DFT results

compound & space group & case & functional & remark & net μ$_{spin}$ per cell [μB] & highest spin moment of any atom [μB] \\
\hline
CuPt-ordered In$_{2}$PAs & R3m, no. 160 & As$_{\mathrm{i}}^{0}$, calculated in a cell of 28 atoms & PBEsol & doubtful: the moment doesn't fit the electron count, so bands are partly filled on this k-mesh & 0.750 & 0.144 \\
chalcopyrite MgSiN2 & I-42d & neutral Mg vacancy, 32-atom cell & PBEsol & - & 2 & 0.308 \\
ZnCdMgO$_{3}$ & P2$_{1}$/m, no. 11 & Cu$_{\mathrm{Cd}}$, on 1 of 4 sublattice sites & r2SCAN & - & 1 & 0.615 \\
jadeite (NaAlSi2O6) & C2/c & neutral Si vacancy, 40-atom cell & PBEsol+D3(BJ) & - & 4 & 1.139 \\